Calculated properties

HSE06 on r2SCAN geometries predicts that an In atom (bonded to 5 O; 3.98 Å from the defect) (the higher in coupling of 2 such) at an O vacancy (charge 0; the missing O was bonded to 2 In and 1 Ga; nearest metals In at 1.6 Å, In at 1.8 Å, Ga at 2.8 Å, In at 3.2 Å and In at 3.9 Å) in amorphous In-Ga-Zn-O (In:Ga:Zn = 4:1:1) (remark: such values missed their lab check, which had only other elements; a learned potential made the glass; includes a lasting rearrangement of the glass) has a C_Q (e²qQ/h) of ¹¹⁵In of 248 MHz.
LDA on r2SCAN+rVV10 geometries predicts that an MFM capacitor at V = 0 (film: Pca21 Hf0.5Zr0.5O2 (001), both electrodes: Mo (110)) (8 cation planes thick, ordered alloy, bcc Mo strained to fit the film, abrupt single-domain model, polarization counted from cubic fluorite, with 1/2 H added for each outermost cation at its top interface, at the bottom electrode) (remark: the same calculation in r2SCAN+rVV10 missed its lab check; includes any change in the interface's bonding) has a ΔφBn on switching P from pointing toward the electrode to pointing away from it of 0.28 eV.
DD-RSH-CAM gives Al on Li's site in ferroelectric LiTaO3 (space group R3c) an emission FWHM at 300 K for hole capture in charge state +1 of 0.67 eV.
ωB97X-D3(BJ) gives the transition-state structure for vapor-phase formation of MoH(O)F3 and SiF(NH2)3 from MoOF4 and SiH(NH2)3 (singlet path; second reactant: a molecular model of a hydride on nitride; surface modeled: silicon nitride) (remark: another of the model's groups binds in the highest saddle, which may lie too low) a length of the breaking Mo–F bond of 2.09 Å, a bond order (Mayer) of the Mo–F bond undergoing cleavage of 0.41, a length of the breaking Si–H bond of 1.56 Å, a bond order (Mayer) of the Si–H bond undergoing cleavage of 0.60, a bond-forming Mo···H distance of 1.94 Å and a Mayer bond order of the forming Mo-H bond of 0.39.